* Ga3Rh in Cmcm, at the r2SCAN equilibrium geometry, lattice constants ordered a < c < b: HSE a-axis ρ₀λ figure of merit in the constant-mean-free-path approximation 20.3 ×10⁻¹⁶ Ω m², product of bulk resistivity and electron mean free path for current along b, with constant mean free path 14.7 ×10⁻¹⁶ Ω m², ρλ along the c axis at constant λ 14.2 ×10⁻¹⁶ Ω m², ρλ product (constant mean free path, from the direction-averaged conductivity) 16.0 ×10⁻¹⁶ Ω m²
* Ga8Cu3Lu3 in Immm, relaxed using the r2SCAN functional, a the shortest axis and c the longest: r²SCAN a-axis ρ₀λ figure of merit in the constant-mean-free-path approximation 23.3 ×10⁻¹⁶ Ω m², product of bulk resistivity and electron mean free path for current along b, with constant mean free path 21.1 ×10⁻¹⁶ Ω m², ρλ along the c axis at constant λ 33.4 ×10⁻¹⁶ Ω m², ρλ product (constant mean free path, from the direction-averaged conductivity) 25.0 ×10⁻¹⁶ Ω m²